DFT results

Q: What does ωB97M-V//ωB97X-D3(BJ) give for the gas-phase ligand exchange AlH(CH3)2 + SiH2Cl2 → Al(CH3)2Cl + SiH3Cl (remark: not checked against measurements)?
A: The Δ‡H at 298 K (singlet PES, referenced to separated reactants) is -6.7 kJ mol⁻¹.

Q: What does r2SCAN+rVV10//PBE0-D3(BJ) give for the gas-phase reaction Al(CH3CH(CH2)CH3)2Br → AlH(CH3CH(CH2)CH3)Br + CH3C(CH2)CH3 (remark: the same calculation in ωB97M-V missed its lab check on main-group barriers; the saddle lies below the separated products)?
A: The ΔH‡_298 (single step) is 89.8 kJ mol⁻¹.

Q: What does CCSD(T)//PBE0-D3(BJ) give for the gas-phase reaction SiH3(NHEt) → SiH2 + EtNH2 (remark: not checked against measurements)?
A: The ΔH^‡(298 K), single step is 288.3 kJ mol⁻¹.

Task: estimate the CCSD(T)//ωB97X-D3(BJ) result for the vapor-phase ligand metathesis of CrO2Cl2 with Al(CH3)3 giving CrO2(CH3)Cl and Al(CH3)2Cl (remark: not checked against measurements; its basis overbinds saddles with such heavy atoms, so the barrier is probably too low).
Answer: Δ‡H at 298 K (singlet PES, referenced to separated reactants) -1.4 kJ mol⁻¹

Task: estimate the r2SCAN-D4//PBE0-D3(BJ) result for the gas-phase reaction SiH3(NHiPr) → SiH2 + iPrNH2 (remark: not checked against measurements; the saddle lies below the separated products).
Answer: ΔH^‡(298 K), single step 266.0 kJ mol⁻¹

Q: What does r2SCAN-D4//PBE0-D3(BJ) give for the gas-phase reaction Sb(OEt)3 + NH3 → Sb(NH2)(OEt)2 + EtOH (remark: not checked against measurements; the barrier from the reactants' complex may be much higher)?
A: The ΔH‡ (298 K), one step, relative to separated reactants is 60.0 kJ mol⁻¹.

Task: estimate the PBE0-D3(BJ)//ωB97X-D3(BJ) result for the vapor-phase ligand metathesis of WCl5 with SiH2I2 giving WCl4I and SiH2ClI (remark: not checked against measurements; strong spin-orbit coupling is left out).
Answer: enthalpic barrier at 298 K from infinitely separated reactants along the doublet reaction path 39.7 kJ mol⁻¹

Task: estimate the CCSD(T)//ωB97X-D3(BJ) result for the gas-phase reaction MoO2Br2 + SiH3OH → MoO(OSiH3)(OH)Br2 (second reactant: a molecular model of a lone silanol, in its smallest model; surface modeled: silica) (remark: not checked against measurements; its basis overbinds saddles with such heavy atoms, so the barrier is probably too low).
Answer: Δ‡H at 298 K (singlet PES, referenced to separated reactants) 69.0 kJ mol⁻¹

Q: What does PW6B95-D3(BJ)//ωB97X-D3(BJ) give for the gas-phase reaction Al(CH3)3 + SiF(OH)(OSiH3)2 → Al(OSiF(OSiH3)2)(CH3)2 + CH4 (second reactant: a molecular model of a silanol beside a fluoride; surface modeled: silica) (remark: not checked against measurements)?
A: The Δ‡H at 298 K (singlet PES, referenced to separated reactants) is -33.3 kJ mol⁻¹.

Q: What does CCSD(T)//PBE0-D3(BJ) give for the gas-phase reaction RhHF2 → RhF + HF (remark: not checked against measurements; a large T1 diagnostic; the program warned about an electronic state)?
A: The ΔH^‡(298 K), single step is 45.9 kJ mol⁻¹.

Task: estimate the ωB97M-V//ωB97X-D3(BJ) result for the gas-phase protolysis Ir(acac)(CO)2 + HI → IrI(CO)2 + Hacac (Hacac: acetylacetone (enol), acac: acetylacetonate) (remark: this method missed its lab check on activation energies; the saddle lies below the separated products).
Answer: Δ‡H at 298 K (singlet PES, referenced to separated reactants) 51.6 kJ mol⁻¹

Task: estimate the r2SCAN-D4//PBE0-D3(BJ) result for the gas-phase reaction Al(N(CH3)2)2(iPr-amd) → AlH(N(CH3)2)(iPr-amd) + CH3NCH2 (iPr-amd: N,N'-diisopropylacetamidinate) (remark: the same calculation in ωB97M-V missed its lab check on main-group barriers).
Answer: ΔH‡_298 (single step) 202.5 kJ mol⁻¹